Computed values

Calculations on MoF5 (C2/c) with r2SCAN+U+rVV10 shifted to the HSE06 gap yield a refractive index along the c axis at 589 nm of 1.71, a n (E ∥ b, λ = 589 nm) of 1.81 and a RI (589 nm, ⊥ bc plane) of 1.90.